Simulation summary

* GaIn3PAs3 [Pmm2, No. 25], +1.5% uniaxial strain along [100]: LAK volume 27.8 Å³ per atom